Within DFT (PBEsol), ordered Sn₀.₅Ge₀.₅ [F-43m] (remark: without LO-TO splitting) is found to have a highest zone-center phonon frequency of 218 cm⁻¹. Within r2SCAN meta-GGA, In4AlPAs4 [Cm] (-2% biaxial strain in the (010) plane) is found to have a mean electron effective mass of 0.06 electron masses. Hg2ZnSe3 [I-4m2] was studied in DFT (PBE), where its volume equals 28 Å³ per atom. Within MACE-MPA-0 (machine-learned potential), B20 PtAl [P213] (at 8 GPa) is found to have a volume of 14 Å³ per atom.